{"formula": "Y2ZrO3", "sg": "P-3m1", "xc": "MACE-MPA-0 (machine-learned potential)", "formation enthalpy [eV per atom]": -2.7}